DFT results

Calculations on the band of the antisymmetric C-H stretch of CH3 bonded to C (6 modes per cell) at the reacting site after the step Hf(NEtMe)4 → Hf(NEtMe)3* + NEtMe* on bare (0001)-oriented β-Si$_{3}$N$_{4}$ surface (computational cell 1.5 nm² in area) with r2SCAN+rVV10 (remark: such values missed their lab check in r2SCAN+rVV10; the product may have lower forms) yield a lower end of the band's harmonic frequency range of 3072 cm^-1, a max. harmonic freq. in the band of 3138 cm^-1, a vibrational wavenumber (harmonic, probing field normal to the surface) of 3096 cm^-1 and a harmonic frequency ω as probed by a surface-parallel IR field of 3081 cm^-1.